DFT results

Calculations on BeZnS2 in Pmn2_1 with PBEsol+D3 yield a formation energy from the elements of -1.01 eV atom⁻¹. Calculations on Sn substituting for Sb in a sheet of Bi2Sb2Ga2Te9 (1 in 4) with HSE06 yield a calculated maximum gap around the Fermi energy of 0.819 eV and a calculated energy of the lowest unoccupied state relative to the highest occupied state of 0.000 eV. Calculations on the (11-20) surface of RuCu in P-6m2 (3.9 Å film) with r²SCAN yield an electronic DOS in a window of about ±0.2 eV centered on the Fermi energy of 1.504 states/eV per atom. With r²SCAN, we obtain for Fe3Ni in P2/m a cell spin magnetic moment of 36.22 μ_B and a maximum site-projected spin moment of 2.867 μ_B. When LaFeO3 (orthorhombic perovskite, Pnma) is measured, the saturation moment per atom is 0.0088 μB (single crystal, in a saturating field, weak ferromagnetic moment of canted antiferromagnet). With HSE06, we obtain for rhombohedral lanthanum orthoferrite a magnetic moment per atom of 1.00 μB per atom. Calculations on Hf substituting for Y in YNiAl5 in P4/mmm (25% Hf) with HSE06 yield an electronic DOS in a window of about ±0.4 eV centered on the Fermi energy of 0.256 states/eV per atom. Calculations on the (010) surface plane of WVO4 in Pbcn (11.0 Å thick film) with PBEsol+DMFT (remark: not the ground state) yield a long-time d-shell moment in the paramagnet (maximum over sites) of 2.899 μ_B and a largest instantaneous d-shell moment m_inst of 2.994 μ_B. Calculations on the (11-20) surface plane of NaBeP in P6_3/mmc (7.3 Å thick film) with r²SCAN yield an electron affinity (EA) of 2.64 eV. Calculations on a (001) film of Pd2Au4In3 (about 8 Å thick (on the ordered crystal's own axes), with Ag for the outermost In) with HSE06 yield an electronic DOS in a window of about ±0.2 eV centered on the Fermi energy of 0.305 states/eV per atom. With PBEsol, we obtain for WCrFeAl in F-43m an electronic DOS in a window of about ±0.2 eV centered on the Fermi energy of 0.916 states/eV per atom, an average Fermi velocity of 1.995 10⁵ m/s, a degree of spin polarisation around EF of -69.60 %, a G_VRH of 121.7 GPa, a Young's modulus (Voigt–Reuss–Hill average) of 313.1 GPa and a C11 of 377.6 GPa. With r2SCAN+rVV10, we obtain for the (11-20) surface plane of KScSe2 in R-3m (3.9 Å thick film) an electron affinity (EA) of 2.65 eV. With WC, we obtain for a Pt-for-Li substitution in rhombohedral LN in R3c (1 of 14 replaced) a cell spin magnetic moment of 1 μ_B and a maximum site-projected spin moment of 0.694 μ_B.